First-principles data

Formula	Space group	Case	Method	Remark	Surface energy [J/m2]
orthorhombic ZnRhSc	Cmcm	(130) slab	r²SCAN	-	1.4
LuB12	Fm-3m	(100) surface	r²SCAN	-	2.7
monoclinic Al2TeSe2	Cc	(100) slab	r²SCAN	may be polar	0.5
tetragonal Pd8Si	I4/mmm	(101) slab	r²SCAN	-	1.5
rhombohedral GaCu2Sr	R-3m	(11-26) slab	r²SCAN+rVV10	-	1.1
orthorhombic TaSc2N3	Pnma	(010) slab	r²SCAN	-	1.4
W31Zn	Fm-3m	(211) surface	r²SCAN	-	3.7
monoclinic Bi3AsSe3	P21/m	(001) slab	r²SCAN	-	0.1
cubic PdSi64	P-43m	(111) slab	r²SCAN	may be polar	1.6
triclinic Zr15CrPb16O48	P1	(010) slab	r²SCAN	perhaps lowered by a distortion	0.9
rhombohedral Sn3Au8	R-3c	(01-12) slab	r²SCAN	perhaps lowered by a distortion	0.4
monoclinic ordered Ba0.25Sr0.75HfO3	Pm	(10-1) slab	r²SCAN	-	1.3
tetragonal ordered Ag2Cd0.125Zn0.875SiSe4	I-4	(100) slab	r²SCAN	-	1.0
pyrochlore samarium stannate	-	(331) slab	r²SCAN	may be polar	1.6
tetragonal NaRbS	P4/nmm	(001) slab	r²SCAN	-	0.2
pyrochlore iridate Y2Ir2O7	-	(331) slab	r²SCAN	-	1.7
Bi16ZrO19(SO3)7	P1	(01-1) surface	r²SCAN	perhaps lowered by a distortion	0.4
Sr2Cu3O5	Cmmm	(131) surface	r²SCAN	-	1.0
orthorhombic IrTi5	Cmmm	(041) slab	r²SCAN	-	2.1
Pb2CrO5	C2/m	(310) surface, no spin	r²SCAN	-	0.3
antiperovskite SnMn3N	Pm-3m	(310) slab	r²SCAN	-	1.0
monoclinic Ga6Sr5O14	P21/c	(101) slab	r²SCAN	-	0.9
SnGeS4	I-4	(101) surface	r²SCAN	-	0.5
tetragonal ordered Sn0.5Ge0.5O2	P-421m	(110) slab	r²SCAN+rVV10	-	1.4